Simulation summary

| Crystal | Space group | Functional | Result |
|---|---|---|---|
| (01-1) C12As4N12BrF31 surface | P1 | r2SCAN+rVV10 | surface formation energy 0.1 J m-2 |
| HfCdMgO4 | P4_122 | r2SCAN+rVV10 | V/N 13 Å³ per atom |